DFT results

| Compound | Space group | System | Method | Remark | Result |
|---|---|---|---|---|---|
| Co3Se2Sn2 | R-3m | on the lattice of Co3Sn2S2 | GGA-PBEsol | - | near-Fermi-level density of states (DOS, window half-width ≈ 0.2 eV) 0.561 states/eV per atom; spin polarization P close to the Fermi level 13.65 %; maximum site-projected spin moment 0.225 μB |
| MoNb | R-3m | - | r2SCAN meta-GGA | - | near-Fermi-level density of states (DOS, window half-width ≈ 0.2 eV) 0.864 states/eV per atom; Fermi velocity averaged over the Fermi surface 6.031 10⁵ m/s; E − E(P2/m) 339.4 meV per atom |
| TaHf5 | P-62m | - | GGA-PBEsol | - | near-Fermi-level density of states (DOS, window half-width ≈ 0.2 eV) 1.181 states/eV per atom |
| CeGa6Pd | P4/mmm | -1% biaxial strain in the (100) plane | GGA-PBEsol | doubtful: the average over energy may be far from the value at the Fermi level itself, and can even change the other way | near-Fermi-level density of states (DOS, window half-width ≈ 0.2 eV) 0.839 states/eV per atom |